Q: What does harmonic transition-state theory on optB88-vdW//rev-vdW-DF2 give for the reaction Rh(CH2CHCH2)3* → Rh(CH2CHCH2)2(CH2CHCH)* + H* on Rh(100) (remark: the same calculation in rev-vdW-DF2 missed its lab check on barriers; it probably has a faster way to split)?
A: The log10 of the fraction of gas-phase collisions with the surface that lead to reaction at 300 °C is 0.0.

Task: estimate the harmonic transition-state theory on rev-vdW-DF2 result for the dissociation of adsorbed SiH<sub>2</sub>I<sub>2</sub> into adsorbed SiH<sub>2</sub>I and I on Co/Si-terminated CoSi(100) with 20.5 preadsorbed Co atoms per nm² (1.17 nm² cell) (remark: this method missed its lab check on clean surfaces' barriers; further bonds break past the saddle).
Answer: log10 of the fraction of gas-phase collisions with the surface that lead to reaction at 300 °C 0.0

Q: What does harmonic transition-state theory on RPBE//rev-vdW-DF2 give for the reaction Ir(EtCp)(cod)* → Ir(cyclo[C(CHCH3)CHCHCHCH])(cod)* + H* on Ir(211) precovered with 5.5 H per nm² (1.82 nm² cell, cod: 1,5-cyclooctadiene) (remark: any barrier to entering the layer is left out; may be too fast, as any rise to the separated fragments isn't counted)?
A: The log10 of the reactive sticking coefficient at 300 °C, neglecting site blocking by the layer is -21.0.

Q: What does harmonic transition-state theory on rev-vdW-DF2 give for *Ni(CH<sub>2</sub>CHCH<sub>2</sub>)<sub>2</sub> decomposition to *Ni(CH<sub>2</sub>CHCH<sub>2</sub>) + *CH<sub>2</sub>CHCH<sub>2</sub> over the Si-terminated (111) facet of NiSi<sub>2</sub> already covered by 7.8 H adatoms per nm² (1.15 nm² cell) (remark: this method missed its lab check on clean surfaces' barriers; may be too fast, as any rise to the separated fragments isn't counted)?
A: The log10 of the reactive sticking coefficient at 300 °C, neglecting site blocking by the layer is 0.0.

Q: What does harmonic transition-state theory on r2SCAN+rVV10//rev-vdW-DF2 give for the reaction SiH3N(CH3)2* → N(CH3)2* + SiH3* on Si-terminated C54-TiSi2(111) precovered with 4.4 CH3CH(CH3)O per nm² (1.36 nm² cell) (remark: the same calculation in rev-vdW-DF2 missed its lab check on clean surfaces' barriers; the layer has a lower arrangement that the search missed; the surface itself rearranges; counts from the reactant's rearranged layer; the top may be too high, as its layer is in a higher form than the reactant's; the search may have missed a lower arrangement of the layer; may be too fast, as any rise to the separated fragments isn't counted)?
A: The log10 of the reactive sticking coefficient at 300 °C, neglecting site blocking by the layer is -30.1.

Task: estimate the harmonic transition-state theory on rev-vdW-DF2 result for the elementary step MoCl<sub>5</sub>* → MoCl<sub>4</sub>* + Cl* on CO-covered Mo(110) with 5.3 preadsorbed CO per nm² (1.12 nm² cell) (remark: this method missed its lab check on clean surfaces' barriers; any barrier to entering the layer is left out; may be too fast, as any rise to the separated fragments isn't counted).
Answer: log10 of the reactive sticking coefficient at 300 °C, neglecting site blocking by the layer 0.0

Task: estimate the harmonic transition-state theory on RPBE//rev-vdW-DF2 result for the reaction Al(C2H5)2(Cp)* → Al(C2H5)(Cp)* + C2H5* on Al-terminated NiAl(100).
Answer: log10 of the fraction of gas-phase collisions with the surface that lead to reaction at 300 °C -1.0

Task: estimate the harmonic transition-state theory on r2SCAN+rVV10//rev-vdW-DF2 result for surface Rh(CH<sub>2</sub>CHCH<sub>2</sub>)(CO)<sub>2</sub> splitting into Rh(CH<sub>2</sub>CHCH<sub>2</sub>)(CO) and CO, all adsorbed, on Al/Rh-terminated RhAl(110) precovered with 4.0 C<sub>2</sub>H<sub>5</sub> per nm² (1.01 nm² cell) (remark: the same calculation in rev-vdW-DF2 missed its lab check on clean surfaces' barriers; may be too fast, as any rise to the separated fragments isn't counted).
Answer: log10 of the reactive sticking coefficient at 300 °C, neglecting site blocking by the layer 0.0